Calculated properties

formula & symmetry & system & theory & remark & result \\
\hline
Ti2Ni & I4/mmm & - & HISS & without LO-TO splitting & maximum zone-center phonon frequency (no LO-TO splitting) 331 cm^-1 \\
ordered W0.5Mo0.5Ru2Ag & Amm2 & - & r²SCAN & - & unit cell dimension a 4.422 Å; lattice constant b 5.604 Å; cell length c 9.552 Å; volumetric mass density 12.62 g/cm^3; average distance from each atom to its closest neighbor 2.627 Å \\
SrCa3Cu & Pm-3m & - & r²SCAN & - & cell volume per atom 38.6 Å3/atom \\
RbMgBi & P4/nmm & - & HSE06 & - & computed lowest direct bandgap 0.923 eV; harmonic average of the effective mass of holes over crystal directions 0.436 m_e \\
ordered K0.5Na0.5InBr2 & P2/m & - & DD-PBE0 & - & computed band gap E_g 3.93 eV \\
MgIrSb & F-43m & - & LDA & - & cell volume per atom 19.6 Å3/atom \\
A15 V3Sn & Pm-3n & -0.5% uniaxial strain along [110] & PBEsol & - & lowest optical phonon frequency at Γ (imaginary shown as negative) 87.97 cm^-1 \\
In2AlSbAs2 & P3m1 & - & r²SCAN & doubtful: two programs disagree under PBEsol & κ_ph ∥ c at 300 K 8.850 W m-1 K-1 \\
VReS3Te & P3m1 & - & r²SCAN+D3(BJ) & doubtful: a missing or small moment may come from starting with too little spin, or none; without LO-TO splitting & maximum zone-center phonon frequency (no LO-TO splitting) 421 cm^-1 \\
Ga2Sb & P63/mmc & [0001] axis strained uniaxially by +2.4% & MVS & - & DOS within ~0.2 eV of E_F 0.343 states/eV per atom \\
Cu2GeS2Se & Imm2 & - & PET-OMAD-S (machine-learned potential) & - & bulk modulus B_0 77 GPa \\
PdAlTe4 & C2/m & - & r²SCAN & - & unit cell dimension a 12.90 Å; lattice constant b 4.076 Å; cell length c 6.955 Å; volumetric mass density 6.730 g/cm^3; average distance from each atom to its closest neighbor 2.722 Å; β (conventional cell) 119.7 deg \\
NbCu3 & P4/mmm & - & PBEsol & - & second-order elastic constant C13 144.1 GPa; second-order elastic constant C33 217.1 GPa; second-order elastic constant C44 106.9 GPa; ħω_p (directional average) 6.319 eV; ħω_p,ab 7.153 eV; intraband plasma energy for polarisation parallel to the c axis 4.176 eV \\
ordered In0.5Ga0.5P0.5Sb0.5 & Pmm2 & [100] axis strained uniaxially by +1.5% & CHGNet 0.3.0 (machine-learned potential) & doubtful: it relaxed to a cell whose proportions differ from the given one's by over 8% & energy relative to the unstrained structure 0.423 meV atom⁻¹; uniaxial stress (tension positive) 0.291 GPa \\
Sn2TiS5Se & Cm & - & rVV10 & - & formation enthalpy -0.71 eV atom⁻¹ \\
B2NP & I-42d & -3.6% biaxial strain in the (001) plane, other dimensions held & SevenNet-l3i5 (machine-learned potential) & - & energy relative to the unstrained structure 37.93 meV atom⁻¹; direction-averaged in-plane stress σ_ip (positive for tension) -21.07 GPa \\
InGaPAs & P2221 & - & HSE06 & - & unit cell dimension a 5.775 Å; lattice constant b 5.819 Å; cell length c 5.771 Å; volumetric mass density 4.974 g/cm^3; average distance from each atom to its closest neighbor 2.461 Å; average bond length from As to its 4 closest atoms 2.536 Å \\
HfGeO4 & Pmmm & - & PBEsol & - & electron effective mass 0.28 m_e \\
BaCaAuAs & F-43m & - & TM & - & cell volume per atom 27.1 Å3/atom \\
Li2CuBi & Cmcm & - & PBEsol & - & DOS within ~0.2 eV of E_F 0.064 states/eV per atom; G_Hill 18.59 GPa; isotropic Young's modulus in the Voigt–Reuss–Hill (VRH) scheme 47.03 GPa; ν (Hill average) 0.265; longitudinal wave velocity of the polycrystalline aggregate 3.063 km/s; transverse sound velocity v_t of the polycrystalline aggregate 1.732 km/s \\
RbCrS2 & R3m & - & PBEsol+DMFT & - & largest long-lived d-shell local moment in the paramagnetic state 3.155 Bohr magnetons; max. d-shell μ_inst 3.354 Bohr magnetons \\
LaPt3Al2 & P6/mmm & +6.75% shear, axes [0001] and [11-20] & vdW-DF-C09 & - & computed band gap E_g 0.00 eV \\
Ag5Sn & P-62m & -2% isotropic strain within the (0001) plane & r²SCAN & - & strain component in the direction normal to (0001) 1.530 % \\
Mg2Y3Sc & P4/mmm & - & HSE06 & - & DOS within ~0.2 eV of E_F 0.971 states/eV per atom \\